ordered CsSn0.5Ge0.5I3 (P4/mmm, #123) / PET-MAD-S 1.6 (machine-learned potential) / C44 6.47 GPa / ν (Hill average) 0.264 / polycrystalline longitudinal sound velocity 2.555 km s⁻¹ / v_t (polycrystal) 1.447 km s⁻¹ / Debye temperature from elastic constants 134.6 K
Al2B3N3P2 (Cm) / PET-OMat-S (machine-learned potential) / min. optical phonon freq. at Γ (imag. as negative) -138.2 1/cm